Simulation summary

* GeBi₂Se₄ (R3m, #160): HISS+SOC (remark: doubtful: the gap is so narrow that the bands may be crossed or inverted) calculated smallest direct gap 0.295 eV